Simulation summary

r2SCAN ΔSCF predicts that Re on the Ga site (Re_Ga) in gallium monoarsenide (GaAs) (charge 0, atom: As with 1 Re at 2.40 Å and 3 Ga at 2.48 Å, 2.4 Å from the defect) (remark: such values missed their lab check; one k-point can split like atoms by about 0.3 eV) has an As 3d XPS chemical shift relative to the defect-free host of -0.08 eV, an initial-state contribution to the As 3d core-level shift relative to the perfect crystal of -0.03 eV and a final-state term of the As 3d CLS (referenced to the defect-free bulk) of -0.05 eV.

PBEsol ΔSCF on HSE06 geometries predicts that an As atom (bonded to 1 Ga at 2.42 Å, 2 Al at 2.45 to 2.63 Å and 1 In at 2.63 Å; 3.7 Å from the defect's centre; 1.0 Å into the In0.5Ga0.5As from the interface) at a regular As-As bond with added F (charge -1; 0.2 Å into the In0.5Ga0.5As from the interface) in a stack of Al2O3 on In0.5Ga0.5As(001) (As-term.) (remark: atoms' shifts narrowly missed their lab check; one small model of the interface; the alloy is an ordered stand-in; the passivant doesn't stay bonded at the defect) has an As 3d core-level shift relative to the mean binding energy inside defect-free In0.5Ga0.5As of -0.64 eV, an As 3d initial-state shift with respect to the average binding energy in the interior of the In0.5Ga0.5As without the defect of -0.77 eV and a contribution of final-state effects to the arsenic 3d XPS peak shift from the mean position inside the In0.5Ga0.5As without the defect of 0.13 eV.